First-principles data

Ta<sub>2</sub>RuNiSn<sub>2</sub> [I-42d]; GGA-PBEsol; electron band mass: 0.65 m_0
SrWO<sub>4</sub> [C2/c], lead dopant on a strontium site (Pb<sub>Sr</sub>), sublattice concentration 1/4; r²SCAN; cell parameter a: 7.700 Å; cell length b: 11.96 Å; c lattice constant: 5.445 Å; ⟨d<sub>NN</sub>⟩ (dopant site, 8-fold coordination): 2.621 Å; ΔV<sub>atom</sub>/V<sub>atom</sub>: 0.715 %
Ca4ZnCu5Al2 [Amm2]; GGA-PBEsol; atomic volume: 17.9 Å3/atom
WSSe [Pnma], two-dimensional (2D) nanosheet, 2 ML; r2SCAN+D3(BJ); average nearest-neighbour interatomic distance: 2.443 Å; thickness d from the bottommost to the topmost atom: 9.891 Å; avg. interlayer spacing: 6.462 Å
CuBiSeTe, neutral selenium antisite on the tellurium site (Se<sub>Te</sub>) in a sheet, 32-atom simulation cell; HSE; calculated largest gap near E<sub>F</sub>: 0.771 eV; calculated energy of the lowest unoccupied state relative to the highest occupied state: 0.771 eV
CaZnIn<sub>5</sub> [P4/mmm], tin dopant on a zinc site (Sn<sub>Zn</sub>), sublattice concentration 1/4; r2SCAN+D3(BJ); energy of substitution: 0.53 eV
Cd5ZnSe4Te2 [Cm], neutral Se vacancy (site 3 of 4), 36-atom cell; HISS+SOC; calculated largest gap near E<sub>F</sub>: 1.917 eV; calculated energy of the lowest unoccupied state relative to the highest occupied state: 1.917 eV
CoSb<sub>2</sub>O<sub>3</sub>Br<sub>2</sub>, fluorine dopant on an oxygen site (F<sub>O</sub>) (site 2 of 2) in a sheet, sublattice concentration 1/12; GGA-PBEsol (remark: not the ground state; doubtful); electron work function: 4.00 eV
Ag2HgGeS2Te2 [Fmm2], (110) surface, 9.0 Å film; HSE12 (remark: doubtful: this k-mesh is coarse for a metal); EA: 3.74 eV
Cr [Pm-3n], Cu substituting for Cr (12-fold site), 1 in 32; r2SCAN+rVV10; density of electronic states g(E) within roughly 0.4 eV on either side of the Fermi level: 0.761 states/eV per atom
HfSi2 [C2/c], Ga substituting for Hf, 1 in 10; DFT-LDA; density of electronic states g(E) within roughly 0.4 eV on either side of the Fermi level: 0.272 states/eV per atom
Ba<sub>2</sub>IrAgC [P4/mmm]; GGA-PBEsol; density of electronic states g(E) within roughly 0.4 eV on either side of the Fermi level: 0.444 states/eV per atom
NaAg2PS4 [I-42m]; HSE; calculated largest gap near E<sub>F</sub>: 2.737 eV; calculated energy of the lowest unoccupied state relative to the highest occupied state: 2.737 eV
RaCd<sub>2</sub>As<sub>2</sub> [P-3m1]; GGA-PBEsol; bulk modulus: 50 GPa
Mg<sub>2</sub>CrCo<sub>3</sub>S<sub>8</sub> [R-3m]; MS-B86bl (remark: not the ground state); largest on-site spin moment: 2.905 μB
Cs3Li3As2 [R-3m], neutral Li vacancy, 32-atom cell; DSH (remark: doubtful); calculated largest gap near E<sub>F</sub>: 1.091 eV; calculated energy of the lowest unoccupied state relative to the highest occupied state: 1.091 eV
Ba<sub>2</sub>CdAsBi (110) [Cmc2<sub>1</sub>], 4.6 Å slab; HSE; calculated direct band gap: 1.204 eV
CoIn<sub>4</sub> [R-3m]; SG4; density of electronic states g(E) within roughly 0.4 eV on either side of the Fermi level: 0.473 states/eV per atom
Y<sub>2</sub>Rh<sub>3</sub>Cu [R-3m], nickel dopant on a copper site (Ni<sub>Cu</sub>), sublattice concentration 1/4; HISS; density of electronic states g(E) within roughly 0.4 eV on either side of the Fermi level: 0.563 states/eV per atom
TiV<sub>7</sub> [R-3m]; SOGGA; density of electronic states g(E) within roughly 0.4 eV on either side of the Fermi level: 1.711 states/eV per atom
SrRu<sub>2</sub>O<sub>6</sub> [P-31m], manganese dopant on a ruthenium site (Mn<sub>Ru</sub>), sublattice concentration 1/6; PBEsol+SOC (remark: doubtful: the moment doesn't fit the electron count, so bands are partly filled on this k-mesh); total spin moment per cell: 2.207 μB; largest on-site spin moment: 2.389 μB; maximum magnitude of the site-projected orbital moment: 0.062 μB
CrRh<sub>3</sub> (0001) [P6<sub>3</sub>/mmc], 8.4 Å slab; PBEsol+SOC; electron work function: 4.96 eV
cubic Rb<sub>3</sub>Bi (110), 6.3 Å slab; r2SCAN+SOC; density of electronic states g(E) within roughly 0.2 eV on either side of the Fermi level: 0.504 states/eV per atom
MgScCrS<sub>4</sub> [Imma]; PBEsol+DMFT; maximum long-time d-shell magnetic moment in the paramagnetic phase: 3.140 μB; instantaneous d-shell moment (maximum over sites): 3.341 μB
Hf<sub>3</sub>Pd<sub>4</sub>Bi<sub>2</sub>Sb<sub>2</sub> [Fmm2], neutral antimony-site vacancy (V<sub>Sb</sub>), 33-atom simulation cell; HSE; calculated energy of the lowest unoccupied state relative to the highest occupied state: 0.000 eV
MgZn<sub>7</sub>O<sub>8</sub> [I-42m], nitrogen dopant on an oxygen site (N<sub>O</sub>) (next to 4 Zn), sublattice concentration 1/16; GGA-PBEsol (remark: doubtful); total spin moment per cell: 0.333 μB; largest on-site spin moment: 0.137 μB
V<sub>3</sub>C<sub>2</sub> (010) [Cmcm], 4.6 Å slab; r²SCAN; average nearest-neighbour interatomic distance: 1.930 Å; film thickness (nucleus to nucleus): 3.685 Å; separation of the closest pair of atoms: 1.872 Å
Rb<sub>2</sub>ReCl<sub>6</sub> (111) [Fm-3m], 17.2 Å slab; HSE (remark: not the ground state); surface formation energy: 0.06 J/m^2
Ti<sub>5</sub>Ga<sub>2</sub>N<sub>3</sub> [R-3m], hafnium dopant on a titanium site (Hf<sub>Ti</sub>) (site 1 of 3), doped with 20% hafnium; LAK; density of electronic states g(E) within roughly 0.4 eV on either side of the Fermi level: 0.422 states/eV per atom
Mg<sub>3</sub>BN<sub>3</sub> [P4/mmm], lithium dopant on a magnesium site (Li<sub>Mg</sub>) (4-fold site), sublattice concentration 1/24; optB86b-vdW (remark: doubtful: it includes the strain energy of another functional's geometry); energy of substitution: 1.48 eV
LaIr<sub>4</sub>B<sub>4</sub> (001) [P4<sub>2</sub>/n], 5.9 Å slab; MS0; density of electronic states g(E) within roughly 0.2 eV on either side of the Fermi level: 0.446 states/eV per atom
BaSbAs<sub>2</sub> [C2/m], neutral barium-site vacancy (V<sub>Ba</sub>), 32-atom supercell, referenced to the pure elements; GGA-PBEsol; formation energy: 3.69 eV